DFT results

BGaP2 (R3m, no. 160) / MACE-MPA-0 (machine-learned potential) / shear modulus (Hill average): 46.06 GPa / Young's modulus (Hill average): 119.0 GPa / elastic constant C11: 143.5 GPa / elastic constant C12: 54.46 GPa / elastic constant C13: 63.96 GPa / elastic constant C33: 228.5 GPa